Calculated properties

Al2TiV2O10 (P21/m), temperature: 300 by Boltzmann equation in r2SCAN+U → average frequency-normalised phonon broadening at 300 K from r2SCAN+U Boltzmann transport calculations 1.31 %, κC/(κP + κC) at T = 300 K (r2SCAN+U phonon BTE) 9.81 %
VMnMgF₆ (P4₂nm, No. 102), temperature: 300 by Boltzmann equation in r2SCAN+U → average frequency-normalised phonon broadening at 300 K from r2SCAN+U Boltzmann transport calculations 1.85 %, κC/(κP + κC) at T = 300 K (r2SCAN+U phonon BTE) 7.82 %
MnMgO₂ (R3̄m, No. 166), temperature: 300, grain: 20 by Boltzmann equation in r2SCAN+U → average frequency-normalised phonon broadening at 300 K from r2SCAN+U Boltzmann transport calculations 2.31 %, κC/(κP + κC) at T = 300 K (r2SCAN+U phonon BTE) 2.80 %
AlMoO3 (R3m), temperature: 300 by Boltzmann equation in r2SCAN+U → average frequency-normalised phonon broadening at 300 K from r2SCAN+U Boltzmann transport calculations 0.53 %, κC/(κP + κC) at T = 300 K (r2SCAN+U phonon BTE) 0.42 %
RhCo₃Mg₆Cu₁₃Sb₃O₂₆ (R3, No. 146), temperature: 300, grain: 50 by Boltzmann equation in r2SCAN+U → average frequency-normalised phonon broadening at 300 K from r2SCAN+U Boltzmann transport calculations 1.00 %
CoNiO₂ (P4/mmm, No. 123), temperature: 300, grain: 20 by Boltzmann equation in r2SCAN+U → average frequency-normalised phonon broadening at 300 K from r2SCAN+U Boltzmann transport calculations 1.84 %, κC/(κP + κC) at T = 300 K (r2SCAN+U phonon BTE) 1.00 %
V₁₂Ir₈Rh₃AlO₄₈ (C2/m, No. 12), temperature: 300, grain: 50 by Boltzmann equation in r2SCAN+U → average frequency-normalised phonon broadening at 300 K from r2SCAN+U Boltzmann transport calculations 0.77 %
TaV3O6 (R3), temperature: 300 by Boltzmann equation in r2SCAN+U → average frequency-normalised phonon broadening at 300 K from r2SCAN+U Boltzmann transport calculations 1.13 %, κC/(κP + κC) at T = 300 K (r2SCAN+U phonon BTE) 1.46 %
VMg₂O₃ (C2/m, No. 12) by Boltzmann equation in r2SCAN+U → average frequency-normalised phonon broadening at 300 K from r2SCAN+U Boltzmann transport calculations 0.65 %
NiMn(CO3)2 (R-3), temperature: 300 by Boltzmann equation in r2SCAN+U → average frequency-normalised phonon broadening at 300 K from r2SCAN+U Boltzmann transport calculations 1.28 %, κC/(κP + κC) at T = 300 K (r2SCAN+U phonon BTE) 3.17 %
VO (Pmmn, No. 59), temperature: 300 by Boltzmann equation in r2SCAN+U → average frequency-normalised phonon broadening at 300 K from r2SCAN+U Boltzmann transport calculations 0.50 %, κC/(κP + κC) at T = 300 K (r2SCAN+U phonon BTE) 0.00 %
FeAl2O4 (I41/amd), temperature: 300 by Boltzmann equation in r2SCAN+U → average frequency-normalised phonon broadening at 300 K from r2SCAN+U Boltzmann transport calculations 1.31 %, κC/(κP + κC) at T = 300 K (r2SCAN+U phonon BTE) 4.22 %
MnMg₃O₄ (Pm3̄m, No. 221), temperature: 300 by Boltzmann equation in r2SCAN+U → average frequency-normalised phonon broadening at 300 K from r2SCAN+U Boltzmann transport calculations 1.37 %, κC/(κP + κC) at T = 300 K (r2SCAN+U phonon BTE) 2.22 %
Fe₂OF₃ (Amm2, No. 38), temperature: 300, grain: 50 by Boltzmann equation in r2SCAN+U → average frequency-normalised phonon broadening at 300 K from r2SCAN+U Boltzmann transport calculations 3.07 %, κC/(κP + κC) at T = 300 K (r2SCAN+U phonon BTE) 6.43 %